Simulation summary

According to r2SCAN, La3As2Se in C2/m has a density of states N(E) averaged over approximately E_F ± 0.4 eV of 0.345 states/eV per atom.
At the r2SCAN level, Sr2CdTeO6 in Fm-3m shows an effective mass of electrons of 0.27 mₑ.
According to r2SCAN, Ga3AlPAs3 in P3m1 ((0001) in-plane biaxial strain of -1%) has a volume per atom of 22 Å³/atom.
According to r2SCAN+rVV10, BaSrNi4 in Immm (remark: doubtful: the average over energy may be far from the value at the Fermi level itself, and can even change the other way) has a density of states N(E) averaged over approximately E_F ± 0.2 eV of 1.151 states/eV per atom.
According to B3PW91, aluminum monoxycarbide in R-3m (under 12 GPa pressure) has a computed minimum vertical band gap of 2.433 eV.
At the PET-MAD-S 1.6 (machine-learned potential) level, ZnSc2SnN4 in I-4 shows a lowest optical phonon frequency at Γ (imaginary shown as negative) of 162.5 cm⁻¹.
At the PBEsol level, CaLaCeZn in I4/mmm shows a bulk modulus B of 26 GPa.
At the HSE06 level, zinc-blende cadmium sulfide (ε = +2.4% along [111], all other strain components zero) shows a computed band gap E_g of 1.7 eV. In the lab, unstrained CdS (sphalerite, F-43m) shows a band gap of 2.42 eV (298 K).
According to HSE06, Li3PTeSe3 in Cm has a formation energy per atom of -0.8 eV atom⁻¹.
At the r2SCAN+SOC level, Ga2B2AsP3 in Pm (on the lattice of Al2B2AsP3) shows a computed minimum vertical band gap of 0.778 eV.
At the PBEsol level, NaCd2AlS4 in I-42m (in the unit cell of AgCd2AlS4) shows a lowest optical phonon frequency at Γ (imaginary shown as negative) of 51.37 cm⁻¹, an average high-frequency dielectric constant of 5.056, a zero-frequency electronic refractive index (directional average) of 2.248 and a double refraction (n_e − n_o) of 0.026.
According to r2SCAN, ZnSiSb2 in I-42d ((100) in-plane biaxial strain of -0.5%) has a lowest optical phonon frequency at Γ (imaginary shown as negative) of 59.69 cm⁻¹.